B1 lead(II) sulfide, -1.2% uniaxial strain along [001] / PBEsol / density: 7.800 g/cm³ / mean distance to the nearest neighbour: 2.916 Å / shortest distance from Pb to its first shell of neighbours: 2.916 Å / longest distance from Pb to its first shell of neighbours: 2.955 Å / mean transverse strain: 0.114 % [experimental value: unstrained PbS (Fm-3m): density = 7.5 g/cm³ (300 K)]
Cd1 Mg1 S2 (P3m1) / PBEsol / density: 3.523 g/cm³ / mean distance to the nearest neighbour: 2.472 Å / lattice constant a: 4.078 Å / lattice constant c: 19.72 Å / mean distance from the S site to its 4 nearest neighbours: 2.487 Å